RbNaWS₄ in P2₁/m
functional: r2SCAN+rVV10
formation energy: -1.1 eV/atom

Ta₄NbIn in C2/m
functional: DFT (r2SCAN)
states at the Fermi level: 0.69 per eV per atom

K2CeO3 in C2/m
functional: DFT (r2SCAN)
volume: 18 Å³/atom

Ba₂Pt₆GaSi in R-3m
functional: DFT (r2SCAN)
elastic constant (C11): 183 GPa
elastic constant (C12): 96.7 GPa
elastic constant (C13): 85.3 GPa
elastic constant (C33): 160 GPa
elastic constant (C44): 20.4 GPa
elastic constant (C14): -9.6 GPa

RbLiUSe3 in P21/m
functional: r2SCAN+rVV10
states at Fermi level with spin-orbit coupling: 0.45 per eV per atom

GaZrTe in P4/nmm
functional: DFT (r2SCAN)
mean Bader basin volume (Ga): 20.6 Å³
mean Bader basin volume (Zr): 15.4 Å³
mean Bader basin volume (Te): 30.0 Å³

FeCoRhIr in Pmmm
functional: DFT (r2SCAN)
field gradient Vzz (Fe): 2.10 ×10²¹ V/m²
field gradient's asymmetry (Fe): 0.66
field gradient Vzz (Co): 8.47 ×10²¹ V/m²
field gradient's asymmetry (Co): 0.99
quadrupole coupling size (Co): 86.1 MHz
highest NQR line (Co): 16.5 MHz

CsTlMoCl₆ in P312
functional: r2SCAN+U+rVV10 shifted to the HSE06 gap
refractive index at long wavelengths: 1.94
electronic permittivity: 3.78
refractive index at 589 nm: 1.91
birefringence at long wavelengths: 0.208
birefringence at 589 nm: 0.008
onset of direct absorption at 1 per μm: 1.22 eV

IrPtGa₂ in P4/mmm
functional: DFT (r2SCAN)
mean Bader basin volume (Ir): 17.9 Å³
mean Bader basin volume (Pt): 18.6 Å³
mean Bader basin volume (Ga): 10.5 Å³

RbLiPbBr₄ in P2₁/m
functional: r2SCAN+rVV10
energy above hull: 34 meV/atom
cohesive energy: 3.14 eV/atom
density: 4.68 g/cm³
formation energy with spin-orbit coupling: -1.460 eV/atom

Fe₂Te in P-3m1
functional: r2SCAN+rVV10
bulk modulus: 42 GPa

Rb2CuCl4 in Cmce
functional: r2SCAN+U+rVV10
other spins edge below the valence band top: 0.59 eV
other spins edge above the conduction band bottom: 3.45 eV

NaMg₃AlMo₅O₂₀ in P-1
functional: DFT (r2SCAN)
formation energy: -2.5 eV/atom

RbAg₃Cd(CN)₆ in P312
functional: DFT (r2SCAN)
electrons per atom (filled shells, C 2p): 2.5
band centre from the valence band top (filled shells, C 2p): -3.31 eV
electrons per atom (filled shells, N 2p): 3.7
band centre from the valence band top (filled shells, N 2p): -3.31 eV

TaPt₃ in P6₃/mmc
functional: DFT (r2SCAN)
reflectance (450 nm): 57 %
reflectance (550 nm): 51 %
reflectance (633 nm): 53 %
reflectance (650 nm): 55 %

Sr₃ScIrO₆ in R-3c
functional: DFT (r2SCAN)
bulk modulus: 125 GPa

La₃Al₃Si in Imm2
functional: DFT (r2SCAN)
formation energy: -0.6 eV/atom

Sc₆Pd₅Bi in Immm
functional: DFT (r2SCAN)
plasma frequency: 3.78 eV
rms Fermi velocity: 4.51 ×10⁵ m/s
resistivity times mean free path: 16.5 ×10⁻¹⁶ Ω m²
lowest plasma frequency: 3.39 eV
highest plasma frequency: 4.41 eV
resistivity times mean free path along best axis: 12.7 ×10⁻¹⁶ Ω m²

Tl₂AgTaS₄ in P2₁/c
functional: r2SCAN+rVV10
elastic constant (C46): -0.7 GPa

YAu₃Zn₉ in C2/m
functional: DFT (r2SCAN)
mean Bader charge (Y): 1.71 e
mean Bader charge (Au): -0.94 e
mean Bader charge (Zn): 0.12 e

K₂MnPo₂ in Ibam
functional: r2SCAN+rVV10
quadrupole coupling size (Mn): 4.77 MHz
highest NQR line (Mn): 1.30 MHz
field gradient Vzz (Po): -24.0 ×10²¹ V/m²
field gradient's asymmetry (Po): 0.47

C₄H₆ClCuN₁₀ in P2/c
functional: r2SCAN+rVV10
density: 1.98 g/cm³

ZrPd₃In₂ in P4/mmm
functional: DFT (r2SCAN)
field gradient Vzz (Zr): 3.07 ×10²¹ V/m²
field gradient's asymmetry (Zr): 0.00
quadrupole coupling size (Zr): 13.1 MHz
highest NQR line (Zr): 3.92 MHz
field gradient Vzz (In): -9.13 ×10²¹ V/m²
field gradient's asymmetry (In): 0.00

NdScSb in I4/mmm
functional: r2SCAN+rVV10
remark: 4f levels left out
states at Fermi level with spin-orbit coupling: 0.88 per eV per atom

Ca₃Au₈Sn in R3m
functional: DFT (r2SCAN)
mean Bader basin volume (Ca): 13.9 Å³
mean Bader basin volume (Au): 23.0 Å³
mean Bader basin volume (Sn): 26.1 Å³

CoNi₁₂Rh₃ in P4/mmm
functional: hybrid DFT (HSE06)
calculated band gap: 0.0 eV

Cs₂CaF₄ in I4/mmm
functional: hybrid DFT (HSE06)
calculated band gap: 8.2 eV

SrCa₂Mg₉ in R-3m
functional: DFT (r2SCAN)
plasma frequency: 4.49 eV
rms Fermi velocity: 6.11 ×10⁵ m/s
resistivity times mean free path: 16.4 ×10⁻¹⁶ Ω m²
lowest plasma frequency: 4.36 eV
highest plasma frequency: 4.73 eV
resistivity times mean free path along best axis: 15.3 ×10⁻¹⁶ Ω m²

ScHf₅Zr₃ in P6₃/mcm
functional: DFT (r2SCAN)
mean Bader basin volume (Sc): 12.8 Å³
mean Bader basin volume (Hf): 24.2 Å³
mean Bader basin volume (Zr): 22.6 Å³

YMgZn₄ in F-43m
functional: DFT (r2SCAN)
plasma frequency: 5.10 eV
rms Fermi velocity: 7.36 ×10⁵ m/s
resistivity times mean free path: 14.5 ×10⁻¹⁶ Ω m²

Na₃Rh(NO₂)₆ in R-3m
functional: DFT (r2SCAN)
elastic constant (C11): 59.3 GPa
elastic constant (C12): 30.3 GPa
elastic constant (C13): 23.5 GPa
elastic constant (C33): 61.3 GPa
elastic constant (C44): 23.7 GPa
elastic constant (C14): 6.1 GPa

stillwellite-type PbBPO₅
functional: DFT (r2SCAN)
electron mass (in the ab plane): 0.92 m_e
electron mass (along c): 0.75 m_e